Simulation summary

Ba4Sb6O19 (space group I23), O vacancy, site 2a at 0 0 0 by r2SCAN with HSE06 band edges (remark: further charges may be stable) -> unpaired electrons (charge +2) 0.00, unpaired electrons (charge +1) 1
Mg2(BO3)F (space group Pnma), B vacancy by r2SCAN with HSE06 band edges -> unpaired electrons (charge +2) 1, unpaired electrons (charge +1) 0.00, unpaired electrons (charge -1) 0.00, unpaired electrons (charge -2) 1, unpaired electrons (charge -3) 0.00
ordered Ba0.5Ca0.5O (space group Pnma, No. 62), K_Ba center by r2SCAN with HSE06 band edges (remark: further charges may be stable) -> unpaired electrons (charge 0) 1, unpaired electrons (charge -1) 0.00
BiTa7O19 (space group P-6c2, No. 188), Ti_Ta center, site 12l at 0.03 0.33 0.16 by r2SCAN with HSE06 band edges -> unpaired electrons (charge +3) 0.00, unpaired electrons (charge +2) 1, unpaired electrons (charge +1) 0.00, unpaired electrons (charge 0) 1, unpaired electrons (charge -1) 0.00
AgMnO4 (silver permanganate) (space group P21/c, No. 14), C_O center, site 4e at 0.2 0.65 0.09 by r2SCAN with HSE06 band edges -> unpaired electrons (charge +2) 0.00, unpaired electrons (charge 0) 2
perovskite calcium hafnium sulfide, Hf_Ca center by r2SCAN with HSE06 band edges -> unpaired electrons (charge +2) 0.00, unpaired electrons (charge +1) 1, unpaired electrons (charge 0) 0.00
monoclinic gallium(III) sulfide (space group Cc, No. 9), Ga_i center by r2SCAN with HSE06 band edges (remark: further charges may be stable) -> unpaired electrons (charge +3) 0.00, unpaired electrons (charge +1) 0.00, unpaired electrons (charge 0) 1, unpaired electrons (charge -1) 0.00, unpaired electrons (charge -3) 0.00
ilmenite-type TiSnO3 (space group R-3), Nb on Ti's site by r2SCAN+rVV10 with HSE06 band edges -> unpaired electrons (charge +1) 0.00, unpaired electrons (charge 0) 1, unpaired electrons (charge -1) 0.00
scheelite lanthanum niobate, Zr_La center by r2SCAN with HSE06 band edges (remark: further charges may be stable) -> unpaired electrons (charge +1) 0.00, unpaired electrons (charge 0) 1
Na2PdP2O7 (space group C2/c), Cl on O's site, site 8f at 0.19 0.48 0.39 by r2SCAN with HSE06 band edges (remark: further charges may be stable) -> unpaired electrons (charge +1) 0.00, unpaired electrons (charge 0) 1
Zn3Mo2O9 (space group P21/m, No. 11), N_O center, site 2e at 0.34 0.25 0.74 by r2SCAN with HSE06 band edges -> unpaired electrons (charge +3) 0.00, unpaired electrons (charge +2) 1, unpaired electrons (charge +1) 0.00, unpaired electrons (charge 0) 1, unpaired electrons (charge -1) 0.00
LiTiF5 (space group C2/c, No. 15), H_i center by r2SCAN with HSE06 band edges -> unpaired electrons (charge +1) 0.00, unpaired electrons (charge 0) 1, unpaired electrons (charge -1) 0.00
GeSi2O6 (space group C2/c), Cl on O's site, site 8f at 0.11 0.12 0.55 by r2SCAN with HSE06 band edges -> unpaired electrons (charge +1) 0.00, unpaired electrons (charge 0) 1, unpaired electrons (charge -1) 0.00
MgGa2GeN4 (space group I-42m, No. 121), C_N center by r2SCAN with HSE06 band edges -> unpaired electrons (charge +1) 0.00, unpaired electrons (charge 0) 1, unpaired electrons (charge -1) 0.00
Ba5Sb4 (space group Cmce, No. 64), O_Sb center, site 8d at 0.2 0 0 by r2SCAN+rVV10 with HSE06 band edges -> unpaired electrons (charge +1) 0.00, unpaired electrons (charge 0) 1, unpaired electrons (charge -1) 0.00
minium (red lead), Cl_O center, site 8h at 0.09 0.63 0 by r2SCAN with HSE06 band edges -> unpaired electrons (charge +1) 0.00, unpaired electrons (charge 0) 1, unpaired electrons (charge -1) 0.00
orthorhombic dicalcium silicide, V_Si center by r2SCAN with HSE06 band edges (remark: further charges may be stable) -> unpaired electrons (charge +2) 0.00, unpaired electrons (charge +1) 1, unpaired electrons (charge 0) 2
Cu2MgSiTe4 (space group I-42m, No. 121), V_Te center by r2SCAN+rVV10 with HSE06 band edges (remark: further charges may be stable) -> unpaired electrons (charge +1) 1, unpaired electrons (charge 0) 0.00
Sc2Mo3O12 (space group Pbcn), V on Sc's site by r2SCAN with HSE06 band edges (remark: further charges may be stable) -> unpaired electrons (charge +2) 0.00, unpaired electrons (charge +1) 1, unpaired electrons (charge 0) 2, unpaired electrons (charge -1) 3
PbIBr (lead bromide iodide) (space group Pnma, No. 62), O_I center by r2SCAN+rVV10 with HSE06 band edges (remark: further charges may be stable) -> unpaired electrons (charge 0) 1, unpaired electrons (charge -1) 0.00
celestine (strontium sulfate) (space group Pnma, No. 62), Cl_O center, site 4c at 0.2 0.25 0.54 by r2SCAN with HSE06 band edges -> unpaired electrons (charge +1) 0.00, unpaired electrons (charge 0) 1, unpaired electrons (charge -1) 0.00
HgCd2Se3 (space group Cc, No. 9), Se_i center by r2SCAN+rVV10 with HSE06 band edges -> unpaired electrons (charge +2) 0.00, unpaired electrons (charge +1) 1, unpaired electrons (charge 0) 0.00
Ba2BN2F (space group Pnma), F vacancy by r2SCAN with HSE06 band edges -> unpaired electrons (charge +1) 0.00, unpaired electrons (charge 0) 1, unpaired electrons (charge -1) 0.00
InAlO3 (space group P63/mmc, No. 194), N_O center, site 4f at 1/3 2/3 0.09 by r2SCAN with HSE06 band edges -> unpaired electrons (charge +2) 1, unpaired electrons (charge +1) 2, unpaired electrons (charge 0) 1, unpaired electrons (charge -1) 0.00